Q: What does r2SCAN meta-GGA give for La5Ni2Ga in I4/mcm?
A: The gallium 4s occupation number per atom is 1.2, the gallium 4s band centre (filled states only, Fermi level at zero) is -5.83 eV, the gallium 4p occupation number per atom is 2.2 and the gallium 4p band centre (filled states only, Fermi level at zero) is -1.19 eV.

Task: estimate the r2SCAN meta-GGA result for Ba2O(SO4) in C2/m, monoclinic.
Answer: barium 5p occupation number per atom 5.9, VBM-referenced center of mass of the occupied Ba 5p partial DOS -11.17 eV, sulfur 3p occupation number per atom 1.2, VBM-referenced center of mass of the occupied S 3p partial DOS -7.65 eV, oxygen 2p occupation number per atom 5.1 and VBM-referenced center of mass of the occupied O 2p partial DOS -3.70 eV

Task: estimate the r2SCAN meta-GGA result for La4RhIn12 in Im-3m, cubic.
Answer: indium 5s occupation number per atom 1.1, indium 5s band centre (filled states only, Fermi level at zero) -5.32 eV, indium 5p occupation number per atom 1.9 and indium 5p band centre (filled states only, Fermi level at zero) -2.56 eV

Task: estimate the r2SCAN meta-GGA result for Nb2Te4O13 in P-1, triclinic.
Answer: niobium 4d occupation number per atom 2.5, VBM-referenced center of mass of the occupied Nb 4d partial DOS -4.07 eV, tellurium 5s occupation number per atom 1.4, VBM-referenced center of mass of the occupied Te 5s partial DOS -8.02 eV, tellurium 5p occupation number per atom 1.8 and VBM-referenced center of mass of the occupied Te 5p partial DOS -4.42 eV